First-principles data

| compound | symmetry | theory | theoretical lowest direct bandgap [eV] |
|---|---|---|---|
| K2SnSe3 | P-1 | LDA | 1.519 |